Simulation summary

Crystal & Space group & Theory & Result \\
\hline
C₁₄H₁₀HgN₆S₂ & C2/c, #15 & r²SCAN+rVV10 & electron density of states mass 2.6 m_e; effective density of conduction states at 300 K 1.1e+20 per cm³; distance to the next conduction band 0.00 eV; hole mass 17 m_e; hole density of states mass 7.6 m_e; effective density of valence states at 300 K 5.2e+20 per cm³ \\
Sr₂IF₃ & C2/m, #12 & r²SCAN & electron density of states mass 0.70 m_e; effective density of conduction states at 300 K 1.5e+19 per cm³; distance to the next conduction band 0.51 eV; hole mass 1.2 m_e; hole density of states mass 3.7 m_e; effective density of valence states at 300 K 1.8e+20 per cm³ \\
Cs2TiOF4 & Cmcm & r²SCAN & electron density of states mass 15 m_e; effective density of conduction states at 300 K 1.5e+21 per cm³; distance to the next conduction band 0.00 eV; hole mass 4.6 m_e; hole density of states mass 8.6 m_e; effective density of valence states at 300 K 6.3e+20 per cm³ \\
K₃Li(SeO₃)₂ & P3̄m1, #164 & r²SCAN & electron density of states mass 2.2 m_e; effective density of conduction states at 300 K 8.1e+19 per cm³; distance to the next conduction band 0.00 eV; hole mass 16 m_e; hole density of states mass 17 m_e; effective density of valence states at 300 K 1.8e+21 per cm³ \\
La2SnO2S3 & Pnma & r²SCAN & electron density of states mass 0.59 m_e; effective density of conduction states at 300 K 1.2e+19 per cm³; distance to the next conduction band 0.11 eV; hole mass 1.3 m_e; hole density of states mass 1.5 m_e; effective density of valence states at 300 K 4.8e+19 per cm³ \\
Cd(NO₃)₂·4H₂O & Fdd2, #43 & r²SCAN+rVV10 & electron density of states mass 17 m_e; effective density of conduction states at 300 K 1.8e+21 per cm³; distance to the next conduction band 0.00 eV; hole mass 25 m_e; hole density of states mass 16 m_e; effective density of valence states at 300 K 1.6e+21 per cm³ \\
Rb₄TlZn₃F₁₂ & Im3̄m, #229 & r²SCAN & electron density of states mass 6.2 m_e; effective density of conduction states at 300 K 3.9e+20 per cm³; distance to the next conduction band of its spin 4.01 eV; hole mass 3.2 m_e; hole density of states mass 6.9 m_e; effective density of valence states at 300 K 4.5e+20 per cm³ \\
FeNbF₆ & P1̄, #2 & r²SCAN+U & electron density of states mass 7.3 m_e; effective density of conduction states at 300 K 5e+20 per cm³; distance to the next conduction band of its spin 0.06 eV; distance to the conduction bottom of the other spin 0.56 eV; hole mass 7.5 m_e; hole density of states mass 4.5 m_e \\
BaCd₂Ti₂O₇ & Imm2, #44 & r²SCAN & electron density of states mass 0.74 m_e; effective density of conduction states at 300 K 1.6e+19 per cm³; distance to the next conduction band 0.50 eV; hole mass 5.2 m_e; hole density of states mass 12 m_e; effective density of valence states at 300 K 1.1e+21 per cm³ \\
Ca2B6O11 & P21/c & r²SCAN & electron density of states mass 0.67 m_e; effective density of conduction states at 300 K 1.4e+19 per cm³; distance to the next conduction band 0.46 eV; hole mass 4.3 m_e; hole density of states mass 6.7 m_e; effective density of valence states at 300 K 4.3e+20 per cm³ \\
Rb₃TiF₆ & P1̄, #2 & r²SCAN+U & electron density of states mass 17 m_e; effective density of conduction states at 300 K 1.8e+21 per cm³; distance to the next conduction band of its spin 0.01 eV; distance to the conduction bottom of the other spin 0.56 eV; hole density of states mass 20 m_e; effective density of valence states at 300 K 2.3e+21 per cm³ \\
CsMnPuS₃ & Cmcm, #63 & r²SCAN+rVV10 & electron density of states mass 1.8 m_e; effective density of conduction states at 300 K 6.2e+19 per cm³; distance to the next conduction band of its spin 0.04 eV; distance to the conduction bottom of the other spin 1.43 eV; hole mass 1.2 m_e; hole density of states mass 1.7 m_e \\
Pb₅SnSe₆ & C2/m, #12 & r²SCAN+rVV10 & electron density of states mass 0.32 m_e; effective density of conduction states at 300 K 4.5e+18 per cm³; distance to the next conduction band 0.86 eV; hole mass 0.13 m_e; hole density of states mass 0.16 m_e; effective density of valence states at 300 K 1.6e+18 per cm³ \\
Am(BF₄)₂ & C2/m, #12 & r²SCAN & electron density of states mass 0.45 m_e; effective density of conduction states at 300 K 7.5e+18 per cm³; distance to the next conduction band of its spin 1.25 eV; distance to the conduction bottom of the other spin 0.75 eV; hole density of states mass 38 m_e; effective density of valence states at 300 K 5.9e+21 per cm³ \\
C7H8BBrO3 & P-1 & r²SCAN+rVV10 & electron density of states mass 7.4 m_e; effective density of conduction states at 300 K 5e+20 per cm³; distance to the next conduction band 0.08 eV; hole mass 6.2 m_e; hole density of states mass 8.2 m_e; effective density of valence states at 300 K 5.9e+20 per cm³ \\
YbAlPO & Pmc21 & r²SCAN & electron density of states mass 0.67 m_e; effective density of conduction states at 300 K 1.4e+19 per cm³; distance to the next conduction band 0.18 eV; hole mass 11 m_e; hole density of states mass 12 m_e; effective density of valence states at 300 K 1e+21 per cm³ \\